H$_3$O⁺-assisted cleavage of the Zr–N bond in Zr(OH)$_3$-NHZr(OH)$_3$ (a model cluster for the oxidized zirconium nitride surface) by HF in water, route starting with metal binding of the new group, in 1 M pre-associated etchant with 3 extra explicit solvent waters | PBE0-D3(BJ)/SMD//B3LYP-D4 (remark: this method missed its lab check; no saddle was found, so a constrained structure stands in for it; includes the metal's uptake of water; the metal may hold too few waters; forms with a further bridge, which can be much lower, were left out) | ΔG(isolated reactants → transition state 2) for cleavage of the Zr–N bond at 25 °C: -147.6 kJ mol⁻¹
the gas-phase dissociation NbO2(OH) → NbO2 + OH | B2GP-PLYP-D3(BJ)//ωB97X-D3(BJ) (remark: not checked against measurements) | BDE at 0 K: 4.88 eV
rock-salt MgO with 8 Ca for Mg in 16 formula units, one quasi-random cell, stress-free, space group P1, pseudocubic axes a ≤ b ≤ c, single domain at 0 K and fixed strain | r2SCAN+rVV10 with PBEsol's Born charges and ε∞ (remark: this method missed its lab check; a very soft mode makes the permittivity uncertain along one axis; r2SCAN+rVV10 misses the rise in permittivity seen in real (Be,Mg)O films) | lowest principal static k-value: 20.9 | second-largest eigenvalue of the total (electronic + ionic) dielectric tensor: 23.4 | static dielectric constant κ along the highest-permittivity principal axis: 37.3
wurtzite AlN with Sc on 41.7% of the cation sites, with the dopants filling adjacent basal planes in turn, stress-free, Al28Sc20N48 cell, single domain | r2SCAN+rVV10 | clamped-ion piezoelectric constant e33: -0.58 C m⁻² | internal-strain contribution to the piezoelectric constant e33: 2.31 C m⁻² | clamped-ion component C33 of the elastic tensor: 350 GPa
Si-terminated tetragonal MoSi$_2$(112) with Sn substituted for one first-layer Si atom | BEEF-vdW on rescaled rev-vdW-DF2 geometries (remark: the same calculation in rev-vdW-DF2 missed its lab check on pure metals) | substitution energy referenced to solid α-Sn and solid Si: -0.48 eV | energy change on moving the impurity to this site from an equivalent site 4.4 Å below the surface: -2.47 eV
Ni_Co substitution at the Σ11 (113)[1$\bar{1}$0] STGB in CaF2-type CoSi$_2$, solute concentration per unit boundary area: 2.13 nm⁻² | r²SCAN (remark: the solute's site lies off the boundary plane) | minimum Ni-Si internuclear distance: 2.32 Å | minimum Ni-Co internuclear distance: 2.53 Å | change in grain boundary normal expansion with respect to the clean boundary: 0.01 Å
amorphous Ga2O3, Ga atom (bonded to 5 O at 1.83 to 2.19 Å), defect-free, quenched sample 3 | r²SCAN (remark: such values missed their lab check; a learned potential made the glass) | ⁷¹Ga quadrupolar coupling constant C_Q: 17.2 MHz | asymmetry parameter of the nuclear quadrupole interaction: 0.15
a single Ir adatom at a B step (with a triangular microfacet) of Ru(0001) | RPBE | energy at the lower step edge relative to the terrace: -0.614 eV
molybdenum (Mo) (Im$\bar{3}$m), [$\bar{1}$11] step on the (211) surface, one atomic layer in height, derived from (734) without reconstruction, steps separated by terraces of width 15.5 Å | RPBE on rescaled PBEsol geometries (remark: the same calculation in r2SCAN+rVV10 missed its lab check) | energy to form one repeat length of step edge: 178 meV | step formation energy β per unit length: 64.8 meV/Å
amorphous carbon-doped silicon oxide (SiCOH) with a methyl/Si molar ratio of two thirds (represented by Si$_{27}$C$_{18}$O$_{45}$H$_{54}$), reaction Si-O + H2S → Si-SH + H-O of one molecule with one Si-O bond, one site selected for low final-state energy, d(Si–O) = 1.64 Å, ∠Si–O–Si = 134°, attacked Si with 3 O and 1 C neighbors, leaving O with 2 Si | r2SCAN+rVV10 (remark: barely checked against measurements; the glass is a bond-switching model; probably about 0.2 eV too low, to judge by coupled cluster on molecules; includes a lasting rearrangement of the glass) | transition-state energy relative to the gas-phase molecule and pristine glass: 1.87 eV
wurtzite aluminum nitride, Sb-for-Al substitution (SbAl) | DD-RSH-CAM (remark: a charge may not be stable; a further charge may be stable) | lower end of the stable charge-state range: -4 e
am-HfO$_2$ with a surface OH concentration of 6.7 per nm², Cl atom (bonded to 3 F, and to O of the surface) of intact adsorbed ClF3, θ = 0.84 nm⁻² | r2SCAN ΔSCF on r2SCAN+rVV10 geometries (remark: its lab check passed, but had no case like this; one small patch, and a learned potential made the glass; at best metastable, as a reacted form is lower; less sure, as electrons probably drifted into a level that the hole pulls down) | Cl 2p3/2 XPS peak position on a binding-energy scale zeroed at the adsorbate-free surface's vacuum level and calibrated with one measured line: 208.09 eV
Ti(NH$_3$)Cl$_3$ on N/Ti-terminated TiN(100) | rev-vdW-DF2 | q$_{Bader}$(ads): -0.39 e | ΔΦ (after minus before adsorption) at one adsorbate per 1.07 nm²: 0.31 eV | wavenumber of the stiffest harmonic adsorbate mode: 3411 cm^-1
polar o-HfO$_2$ with 6.25% of the cations replaced by Ti, (111) film, in-plane biaxial strain -3%, a single quasi-random Hf$_{30}$Ti$_2$O$_{64}$ configuration | LDA (remark: not checked against measurements) | direction-averaged clamped-strain static permittivity: 21.2 | out-of-plane static relative permittivity of the film, strain-clamped: 23.3 | mean electronic dielectric constant: 5.35 | long-axis (a) static dielectric constant, strain-clamped: 18.9 | strain-clamped static dielectric constant ε$_{bb}$: 23.0 | static dielectric tensor component ε$_{33}$ at fixed strain, with 3 along the polar axis c: 21.6
wurtzite GaN alloyed with Be and Sn at 12.5% and 12.5% of the cation sites, respectively, fully relaxed, single Ga$_{36}$Be$_6$Sn$_6$N$_{48}$ SQS, single domain | r²SCAN (remark: not checked against measurements) | elastic constant C$_{11}$: 339 GPa | elastic constant C$_{12}$: 123 GPa | elastic constant C$_{13}$: 94 GPa | elastic constant C$_{33}$: 359 GPa | elastic constant C$_{44}$: 92 GPa
nickel disilicide (NiSi$_2$) (Fm$\bar{3}$m), vacancy on the Ni sublattice (VNi) | RPBE (remark: the same calculation in r2SCAN missed its lab check on diffusion in compounds) | diffusion barrier: 1.87 eV
gaseous ScPh3 | PBE0-D3(BJ) | dipole moment of the molecule, μ: 1.45 D | orbital energy of the HOMO: -6.73 eV | computed E$_{gap}$ (HOMO-LUMO): 5.28 eV | zero point energy: 705.4 kJ mol⁻¹ | absolute entropy at 298 K (standard state): 567 J/(mol K) | calculated harmonic wavenumber of the strongest IR absorption band: 713 cm^-1
H-Si(100) surface (2×1, 1 H on each dimer atom), etch step (*Si)SiBr3 → *SiBr + SiBr2(g) (SiBr2 leaving; once the site has reacted with 2 HBr), simulation box with 1.18 nm² in-plane area | transition-state theory on RPBE//r2SCAN+rVV10 (remark: r2SCAN+rVV10 missed its lab check on barriers; the products lie above the transition state; the saddle may be that of another motion) | log10 rate constant for passage through the transition state (s⁻¹, T = 25 °C): -5.9 | log10 rate constant for passage through the transition state (s⁻¹, T = 250 °C): 2.3 | log10 rate constant for passage through the transition state (s⁻¹, T = 600 °C): 6.6
clean Co(0001), ordered monolayer of the phosphonic acid C6H7O3P (R-PO(OH)2 → RPO3* + H2, R = phenyl), molecular coverage 3.81 nm⁻², 2 per periodic cell | rev-vdW-DF2 (remark: not checked against measurements) | reaction energy per molecule relative to the uncoated surface and gas-phase molecules (negative = favorable): -1.60 eV | reaction energy per unit area relative to the uncoated surface and gas-phase molecules (negative = favorable): -6.1 eV/nm² | work function of the unfunctionalized surface: 5.23 eV
polar orthorhombic (Pca21) HfO2 with Sc on 6.25% of the cation sites, compensating vacancies on 1.56% of the O sites and uncompensated vacancies on 1.56% of the O sites, stress-free, one quasi-random Hf30Sc2O62 cell, uniform polarization reversal with oxygen crossing the cation planes, through Pbcm | GGA-PBEsol (remark: the same calculation in r2SCAN+rVV10 missed its lab check; real films switch at far lower fields) | theoretical intrinsic coercivity from the steepest slope of the polarization-reversal path, forward: 18.4 MV/cm | intrinsic E$_c$ from the steepest slope of the path (backward): 17.6 MV/cm
boron nitride (BN) (F$\bar{4}$3m), B self-interstitial (B$_\text{i}$), charge 0, spin 1/2, about C2v symmetry, nucleus: B with 4 N at 1.54 to 1.58 Å, 2.43 Å from the atom with the most spin, mean of 2 alike | r2SCAN on HSE06 geometries (remark: in a test radical the isotropic part was over 25% off the all-electron value) | isotropic hyperfine parameter a for ¹¹B: 3.61 MHz | axial part b of the boron-11 hyperfine tensor (where A∥ = a + 2b): 1.05 MHz
cubic gallium arsenide, Ni interstitial defect (Ni$_\text{i}$), 1 × 10²⁰ neutral defects per cubic centimeter | r2SCAN + T-matrix and Boltzmann transport (remark: this method missed its lab check) | average phonon-defect scattering rate at 0.5 THz due to force-constant changes only: 0.014 ns⁻¹ | average phonon-defect scattering rate at 1 THz due to force-constant changes only: 0.31 ns⁻¹ | average phonon-defect scattering rate at 1.5 THz due to force-constant changes only: 3.9 ns⁻¹ | average phonon-defect scattering rate at 2 THz due to force-constant changes only: 41 ns⁻¹ | average phonon-defect scattering rate at 3 THz due to force-constant changes only: 47 ns⁻¹ | average phonon-defect scattering rate at 4 THz due to force-constant changes only: 57 ns⁻¹
wurtzite AlN with Mg on 16.7% of the cation sites and Hf on 16.7% of the cation sites, stress-free, one quasi-random Al32Mg8Hf8N48 cell, single domain | r2SCAN+rVV10 (remark: not checked against measurements) | e$_{33}$: 2.37 C m⁻² | e$_{31}$: -0.68 C m⁻² | e$_{15}$: -0.28 C m⁻² | effective piezoelectric stress coefficient e$_{31}$,f of a clamped film: -1.93 C m⁻²
amorphous HfO$_2$/amorphous In$_3$GaZn$_2$O$_8$ heterostructure, O atom (bonded to 1 H at 0.97 Å, 2 Hf at 2.17 to 2.27 Å and 1 Zn at 2.22 Å; bonded to the added H; 1.2 Å into the amorphous HfO2 from the interface) at an O vacancy with added H (charge +1; 0.4 Å into the amorphous HfO2 from the interface) in a stack | PBEsol ΔSCF on HSE06 geometries (remark: atoms' shifts narrowly missed their lab check; one small model of the interface; atoms move off their sites; the passivant doesn't stay bonded at the defect) | O 1s binding energy shift with respect to the same atom without the defect: 1.99 eV | O 1s ΔBE, initial-state part (with defect minus without, same atom): 1.33 eV | final-state term of ΔE$_B$(O 1s) relative to the same atom in the defect-free model: 0.66 eV